DFT results

Crystal, Case, Functional, Remark, Total EI cross section (50 eV) [Å²], Total EI cross section (70 eV) [Å²], Total EI cross section (100 eV) [Å²], Total EI cross section (200 eV) [Å²], Total EI cross section (500 eV) [Å²], Total EI cross section (1000 eV) [Å²]
gaseous SiH(OEt)2, name: diethoxohydridosilicon, binary-encounter-Bethe (BEB) theory on Hartree-Fock orbitals with an ωB97M-V threshold, not checked against measurements, 15.3, 16.5, 16.3, 13.2, 7.84, 4.78
gaseous Si(NCO), name: (isocyanato)silicon, binary-encounter-Bethe (BEB) theory on Hartree-Fock orbitals with an ωB97M-V threshold, not checked against measurements, 7.31, 7.64, 7.39, 5.87, 3.47, 2.11
gaseous SnH2(NH2), name: amidodihydridotin, binary-encounter-Bethe (BEB) theory on Hartree-Fock orbitals with an ωB97M-V threshold, not checked against measurements, 7.49, 7.56, 7.07, 5.32, 3.00, 1.78
gaseous InMe(NH2), name: amido(methyl)indium, binary-encounter-Bethe (BEB) theory on Hartree-Fock orbitals with an ωB97M-V threshold, not checked against measurements, 9.48, 9.99, 9.74, 7.87, 4.77, 2.94
gaseous Sb(OMe), name: methoxoantimony, binary-encounter-Bethe (BEB) theory on Hartree-Fock orbitals with an ωB97M-V threshold, not checked against measurements, 8.58, 8.83, 8.42, 6.53, 3.77, 2.27
gaseous AlMe(dmae), name: (2-dimethylaminoethoxo)(methyl)aluminium, binary-encounter-Bethe (BEB) theory on Hartree-Fock orbitals with an ωB97M-V threshold, not checked against measurements, 18.5, 19.7, 19.1, 15.2, 8.93, 5.41
gaseous Zn(SMe), name: (methanethiolato)zinc, binary-encounter-Bethe (BEB) theory on Hartree-Fock orbitals with an ωB97M-V threshold, not checked against measurements, 9.87, 10.0, 9.54, 7.52, 4.57, 2.85
gaseous Ru(CO)4(PH3), name: tetracarbonyl(phosphine)ruthenium, binary-encounter-Bethe (BEB) theory on Hartree-Fock orbitals with an ωB97M-V threshold, not checked against measurements; Hartree-Fock's electronic state may differ from DFT's, 17.3, 19.0, 19.1, 16.0, 9.84, 6.08